First-principles data

compound & system & functional & remark & lowest-energy charge state over the entire GaAs bandgap [e] \\
\hline
As dangling bond (backed by two Ga) with added OH near the interface of Al2O3 on As-terminated GaAs(001) & 0.7 Å beneath the top (001) surface of GaAs, As-terminated, in contact with Al$_2$O$_3$, interface 1 & HISS & one site in one model; shallow levels aren't counted; a lower structure may be missing; the passivant doesn't stay bonded at the defect; the defect moves or rebonds away from this site & 0.00 \\